formula; symmetry; case; method; average distance from each atom to its closest neighbor [Å]; separation of the film's two opposite outermost atomic planes [Å]; separation of the closest pair of atoms [Å]
AlZnScO₄ (112̄0); R3m; slab thickness = 6.5 Å; GGA-PBEsol; 1.877; 5.428; 1.773
FeCoB; Ima2; (010) surface, 10.0 Å film; GGA-PBEsol; 2.039; 9.011; 1.842